| Formula | Space group | Case | Theory | Remark | Result |
|---|---|---|---|---|---|
| amorphous Si3N4 surface with 4.3 NH2 nm⁻² and 4.3 NH nm⁻² | - | reaction OctSH → C8H17S* + H* (by S-H scission, opening one of the surface's Si-N bonds; OctSH = 1-octanethiol), 2.33 nm² cell | r2SCAN+rVV10 | this method missed its lab check on barriers; its edge-sharing tetrahedra may be unusually reactive; one patch of a glass that a learned potential made; the slab has a lower form | activation energy from the adsorbed state 0.99 eV; transition-state energy relative to the separated reactants -0.05 eV |
| tetragonal P42/nmc Hf0.5Zr0.5O2 with Ba substituting 3.12% of the cation sites and charge-compensating vacancies on 1.56% of the O sites | - | clamped to the polar phase's (111) plane at -1% biaxial strain, in its own lowest orientation, one quasi-random Zr16Hf15BaO63 cell | DFT (LDA) | not checked against measurements; the tetragonal cell is distorted, and is tetragonal only on average | computed VBM–CBM gap (counting any defect levels) 3.90 eV |
| HCN on α-cristobalite SiO2(101) with 4.9 single silanols per nm² | - | coverage 0.61 per nm², intact | ωB97M-V//r2SCAN+rVV10 | the same calculation in r2SCAN+rVV10 missed its lab check | energy of adsorption, negative when adsorption is favorable -0.58 eV |
| Cl-covered Si(001)-2×1, strained by −1.5% in its plane | - | reaction H(g) + Cl* → HCl(g) (abstraction by a radical) at a surface Si atom, 2.29 nm² cell | HSE06-D3(BJ)//r2SCAN+rVV10 with a CCSD(T) cluster correction | r2SCAN+rVV10 missed its lab check on barriers | activation barrier relative to the adsorbed state 0.52 eV; transition-state energy relative to the separated reactants 0.51 eV; reverse barrier height with respect to the products in their adsorbed state 1.09 eV; overall activation energy, largest rise from any state to a later one, with desorption included 0.52 eV |
| reactant complex of the gas-phase reaction Hf(N(CH3)2)3Cp + HOSiH2OSiH2OH → Hf(OSiH2OSiH2OH)(N(CH3)2)3 + CpH | - | singlet; second reactant: a molecular model of a pair of neighbouring silanols; surface modeled: silica | ωB97X-D3(BJ) | - | Hf–C separation for the bond that undergoes scission in the reaction 2.50 Å; MBO(Hf–C) for the bond broken during the reaction 1.77; H–O separation for the bond that undergoes scission in the reaction 0.97 Å; MBO(H–O) for the bond broken during the reaction 0.89; Hf-O bond distance (bond that forms during the reaction) 2.24 Å; bond order (Mayer) of the Hf–O bond formed on going from reactants to products 0.37 |
| shorted PbTiO3 FeCAP (P4mm phase, (001) orientation) with RuO2-terminated SrRuO3(001) on both sides | - | 17 cation planes thick, ending in PbO, cubic perovskite SrRuO3 strained to fit the film, abrupt single-domain model, with Ba in place of all the outermost cations at its top interface | PBEsol with a finer k-mesh on r2SCAN+rVV10 geometries | not checked against measurements | energy of the up-polarized state relative to the down-polarized state -0.04 J m-2 |
| the aqueous cleavage of the Ga-As bond of Ga(OH)2(H2O)-AsH2 (a cluster model of GaAs) by water | - | 3 further explicit waters, in pure water, hydrolysis | DLPNO-CCSD(T)/CBS//B3LYP-D4 plus ωB97M-V/SMD solvation | this method missed its lab check; includes the metal's uptake of water; the metal may hold too few waters | Gibbs free energy of association of the separated reactants into the reactant complex at 25 °C 6.0 kJ/mol; G_rel of the first TS (H transfer) at 25 °C, referenced to the free reactants 86.8 kJ/mol; Gibbs energy of the reaction intermediate referenced to the infinitely separated reactants (bond still intact, nothing newly coordinated to the metal except water, 25 °C) 38.0 kJ/mol; G(product complex) − G(separated reactants) at 25 °C 7.7 kJ/mol |
| amorphous In-Ga-Zn-O (In:Ga:Zn = 1:3:6) | - | O atom (of a hydroxyl; neighbours Ga at 1.89 Å (which has 4 O), Zn at 1.99 Å (4 O), Zn at 2.12 Å (5 O); H at 0.981 Å; 0.98 Å from the defect) at interstitial H (charge -1; as a hydroxyl; nearest metals Ga at 2.3 Å, Zn at 2.4 Å, Zn at 2.5 Å, Zn at 2.6 Å and Zn at 2.6 Å) | LAK on r2SCAN geometries | such values missed their lab check; a learned potential made the glass; metals trap two of the electrons, and in HSE06 such forms are almost never as stable as charge +1; includes a lasting rearrangement of the glass; the sign means little, as η is near 1 | nuclear quadrupole coupling constant C_Q of ¹⁷O -5.29 MHz; quadrupole asymmetry parameter η 0.96 |
| one additional H atom incorporated in an amorphous Pd78Cu6Si16 matrix | - | in one cell, at the highest saddle of the easiest endless path, with nearby atoms Cu 1.67, Pd 1.70, Pd 1.76 Å away | DFT-r2SCAN | a learned potential made the glass | imaginary vibrational frequency of H in the fixed host (lowest of three modes) 245 cm⁻¹; vibrational wavenumber of H in the frozen host (intermediate of three modes) 1052 cm-1; highest of the three local vibrational mode (LVM) frequencies of H in the frozen host 1436 cm-1 |
| Ru(Me-amd) adsorbed on Al-terminated RuAl(100) | - | Me-amd: N,N'-dimethylacetamidinate | optB88-vdW//rev-vdW-DF2 | the same calculation in rev-vdW-DF2 missed its lab check | reaction energy to form it from solid ruthenium and gaseous CH4, NH3 and H2 4.17 eV |
| ZrN | Fm-3m, cubic | free-standing 0.92 nm thick (100) film, 4 atomic layers | PBEsol on rescaled r2SCAN geometries | - | density of states at the Fermi level 0.411 states/(eV atom) |
| OH-terminated m-HfO2(-111) (terminal OH: 2.3 nm⁻², bridging OH: 2.3 nm⁻²) | - | O atom (bonded to H and P; donating an H bond to O; O-P 1.56 Å) of intact adsorbed BuPO3H2, coverage 0.76 per nm² | HSE06 ΔSCF on r2SCAN+rVV10 geometries | its lab check passed, but had no case like this; at best metastable, as a reacted form is lower | O 1s core ionization energy (relative to the vacuum level of the surface with no adsorbate, calibrated using one experimental peak) 537.87 eV; XPS chemical shift of O 1s from the substrate component 2.68 eV |
| a-Al2O3 with OH coverage of 7.2 nm⁻² | - | C atom (bonded to 3 H and N; one of 6 alike) of intact adsorbed SiH(NMe2)3, coverage 0.90 per nm² | PBEsol ΔSCF on r2SCAN+rVV10 geometries | its lab check passed, but had no case like this; one small patch, and a learned potential made the glass; the surface is metastable, as it has a lower form | C 1s core ionization energy (relative to the vacuum level of the surface with no adsorbate, calibrated using one experimental peak) 291.22 eV |
| Ga dangling bond (backed by two As and one O) with added Cl near the interface of Al2O3 on cation-terminated In0.5Ga0.5As(001) | - | 0.4 Å into the In0.5Ga0.5As from interface 1, the upper cation-terminated (001) face of In0.5Ga0.5As against Al2O3 | DFT-HSE06 | one site in one model; shallow levels aren't counted; a lower structure may be missing | thermodynamically stable charge state for all Fermi levels in the In0.5Ga0.5As gap 0.00 e |
| the reaction Co(acac)2* → Co(CH3C(O)CHC(CH2)O)(acac)* + H* on Co(0001) | - | acac: acetylacetonate | rev-vdW-DF2 | this method missed its lab check; it probably has a faster way to split | forward barrier E_a,fwd, referenced to the adsorbed reactant 0.32 eV; apparent activation energy relative to the gas-phase reactant -2.25 eV |
| gas-phase dissociative ionization e⁻ + ZnEt(NH2) → Zn(NH2) + C2H5⁺ + 2 e⁻ | - | - | PBE0-D3(BJ)//ωB97X-D3(BJ) | not checked against measurements | thermochemical onset at 0 K 11.01 eV |
| wurtzite AlN with Sr on 8.33% of the cation sites and Hf on 8.33% of the cation sites | - | stress-free, one quasi-random Al40Sr4Hf4N48 cell | r2SCAN+rVV10 | - | average effective coordination number of Al 3.9; average bond distance of Al to its bonded neighbors 1.905 Å; average effective coordination number of Sr 4.1; average bond distance of Sr to its bonded neighbors 2.373 Å; average effective coordination number of Hf 4.1; average bond distance of Hf to its bonded neighbors 2.058 Å |
| polar o-Hf0.5Zr0.5O2 with 18.8% of the cations replaced by Ti | - | stress-free, one quasi-random Hf13Zr13Ti6O64 cell | DFT-PBEsol | not checked against measurements | average high-frequency dielectric constant ε_∞ 5.74 |
| AlHF/Ru(0001) | - | - | r2SCAN+rVV10//rev-vdW-DF2 | the same calculation in rev-vdW-DF2 missed its lab check | formation energy referenced to solid aluminum and HF gas -3.64 eV |
| rutile TiO2 with 1 S for O in 8 formula units | - | stress-free, space group Cm, the ideal rutile cell's axes a ≤ b | PBEsol on r2SCAN+rVV10 geometries | not checked against measurements | average BEC of S along a -2.03 e; bb component of the Born effective charge tensor averaged over S sites -2.41 e; mean Z*_cc(S) -2.75 e |
| rutile MgF2 | - | Zn_i | DD-RSH-CAM | a further charge may be stable; a lower state may be missing; the guest may have taken a host atom's site; this method missed its lab check | upper limit of the stable charge-state range 2 e |
| gas-phase dissociative ionization e⁻ + i-C3F7 → CF3CCF3 + F⁺ + 2 e⁻ | - | parent molecule: heptafluoroisopropyl radical | PBE0-D3(BJ)//ωB97X-D3(BJ) | not checked against measurements | thermochemical onset at 0 K 22.50 eV |
| the aqueous cleavage of the Si-N bond of Si(CH3)(OH)2-NHSiH3 (a cluster model of SiCN) by HF with H3O⁺ | - | 3 further explicit waters, etchant at 1 mol/L, its parts already together, associative path | ωB97M-V/SMD//B3LYP-D4 | this method missed its lab check; ωB97M-V's Si-N barriers are far below those from measured etch rates | in vacuo electronic energy contribution to the free energy of activation at 25 °C -127.7 kJ/mol; continuum solvation component of the Gibbs free energy barrier at 25 °C 79.7 kJ/mol; ΔZPE term of the free-energy barrier ΔG‡ at 25 °C 13.6 kJ/mol; ΔH_therm contribution to ΔG‡(25 °C) 0.0 kJ/mol; entropy term (-TΔS) of the free energy barrier at 25 °C 55.5 kJ/mol |
| InP(110) slab, initially bare, with F surface coverage of 12.2 atoms per square nanometre | - | 1.47 nm² cell | HSE06//r2SCAN+rVV10 | a rebuilt layer, which a real surface needn't reach; r2SCAN+rVV10 missed its lab check on level shifts | E_v of the slab's upper half relative to E_vac -6.78 eV; conduction band minimum of the slab's upper half relative to vacuum -4.76 eV |